First-principles data

At the HSE06 hybrid DFT level, the (110) facet of SrMg2Y in P4/mmm (8.4 Å thick film) shows a calculated VBM–CBM gap of 0.00 eV.